DFT results

Formula; System; Functional; Remark; Result
Si (Fd-3m) with Al on 0.463% of the Si sites (2.3×10²⁰ cm⁻³); periodic array of neutral dopants, at the undoped r2SCAN lattice; DFT-r2SCAN; the same calculation in HSE06 missed its lab check; SOC-induced change in optical effective mass (undoped host, rigid bands, same hole concentration) 5 %
InAs (F-43m) with C on 6.25% of the As sites (1.1×10²¹ cm⁻³); periodic array of neutral dopants, at the undoped r2SCAN+rVV10 lattice; DFT-r2SCAN; the same calculation in HSE06 missed its lab check; SOC-induced change in optical effective mass (undoped host, rigid bands, same hole concentration) 20 %
N-doped 3C-SiC (F-43m, 7.6×10²⁰ cm⁻³, 1.56% of C sites substituted); neutral dopants in a periodic supercell, undoped r2SCAN lattice parameters; DFT-r2SCAN; the same calculation in HSE06 missed its lab check; SOC-induced change in the optical effective mass (undoped host, rigid-band approximation, same electron concentration) 0.0 %
Si3Ge (P-4m2) with As on 2.08% of the Si sites (7.5×10²⁰ cm⁻³); ordered alloy, periodic array of neutral dopants, site beside 2 Si and 2 Ge, at the undoped r2SCAN lattice, site symmetry mm2; DFT-r2SCAN; "the same calculation in HSE06 missed its lab check; another form is close in energy, and other methods may prefer it"; SOC-induced change in the optical effective mass (undoped host, rigid-band approximation, same electron concentration) 0.0 %